Simulation summary

Calculations on TlGaNpBr6 (P42nm) with r2SCAN+U yield a Np 6d electron count per atom (filled states) of 2.2, a Np 5f electron count per atom (filled states) of 3.8, a centre of gravity of the occupied Np 5f states with respect to the top of the valence band of -1.78 eV, a Br 4p electron count per atom (filled states) of 5.3 and a centre of gravity of the occupied Br 4p states with respect to the top of the valence band of -2.11 eV.

With r2SCAN+U, we obtain for FePa<sub>2</sub>GeO<sub>8</sub> (Cmmm) a net spin moment of 0.0 μ_B/atom.